gaseous tetrakis(ethylmethylamido)titanium (Ti(NEtMe)4), C atom (bonded to 2 H, N and C; one of 4 alike), molecule in isolation by r2SCAN ΔSCF on r2SCAN+rVV10 geometries => C 1s core-electron binding energy (CEBE) relative to vacuum after calibration to a single measured line 290.76 eV, EB(C 1s) − EB(C 1s of C bonded to 4 H in gas-phase CH4) -0.08 eV, C 1s initial-state shift vs. C bound to 4 H in CH4(g) 1.09 eV, final-state contribution to the C 1s core-level shift relative to C bonded to 4 H in gas-phase CH4 -1.17 eV
clean (111) surface of iridium, C atom (bonded to O and 2 C, and to Ir of the surface; C-O 1.40 Å, C-C 1.44 to 1.52 Å, C-surface Ir 2.12 Å) of intact adsorbed hexafluoroacetylacetone (enol), at a coverage of 0.98/nm² by RPBE ΔSCF on r2SCAN+rVV10 geometries (remark: its lab check passed, but had no case like this) => binding energy of the C 1s photoemission line (zero at the Fermi level, calibrated using one measured line) 285.98 eV